We ran RPBE on r2SCAN+rVV10 geometries on a shorted MIM capacitor with a wurtzite Al0.67Sc0.33N(0001) dielectric and Pt(111) electrodes (8 cation planes thick, ordered alloy with zigzag chains of the rarer cation, fcc Pt strained to fit the film, single domain, with 1/3 O added for each outermost cation at its top interface, polarized away from the top interface) (remark: not checked against measurements; an interface reacted; includes any change in the interface's reconstruction) and found that its formation energy of the O-rich interface from the stoichiometric one, referenced to O2 at 0 K without correction is -2.49 eV per O added.